* Ru3MnCr2Ba3H18 in #9: DFT (r2SCAN) bulk modulus 54 GPa
* Al(N3)3 in R-3m, start: HSE06: G₀W₀@HSE06 min. E_g^dir (G0W0, HSE06 start) 7.37 eV, smallest vertical gap relative to the band gap E_g, both from HSE06-based G₀W₀ 0.00 eV